Calculated properties

[DFT (PBEsol)] Sn3S2Se4, sheet, +0.8% biaxial strain in its plane (remark: doubtful): CBM effective mass = 0.33 m₀
[PET-OMAD-S (machine-learned potential)] HfTi3Si3Ge in Pm, -1% uniaxial strain parallel to [001]: volume = 15 Å^3/atom
[DFT (r2SCAN)] PbHgS2 in P3m1: volume = 31 Å^3/atom
[PET-OMat-S (machine-learned potential)] W3MoO12 in Pmm2, +1.5% uniaxial strain along [001]: volume = 14 Å^3/atom
[DFT (PBEsol)] SrHfO3 in Imma, -1% uniaxial strain parallel to [100]: strain energy per atom = 1.115 meV per atom, uniaxial tensile stress (negative in compression) = -2.478 GPa
[PET-MAD-S 1.6 (machine-learned potential)] BaHfAsBi in R3m: elastic stiffness c44 = 50.34 GPa, isotropic Poisson ratio (VRH) = 0.221, polycrystalline longitudinal sound velocity = 3.580 km s⁻¹, v_t (polycrystal) = 2.142 km s⁻¹, Debye temperature derived from elastic moduli = 227.0 K
[DFT (PBEsol)] 6H-SiC in P63mc: unit-cell edge length a = 3.080 Å, lattice constant c = 15.12 Å, mass density = 3.216 g/cc, avg. NN distance r_NN = 1.886 Å [measured: a = 3.073, c = 15.07 Å (α, 6H), density = 3.217 g/cm³ (6H, X-ray)]
[DFT (PBEsol)] InGa5Te5Se, two-dimensional crystal, in-plane ε_xx = ε_yy = +1.5% (remark: doubtful): ionization potential (IP) = 5.3 eV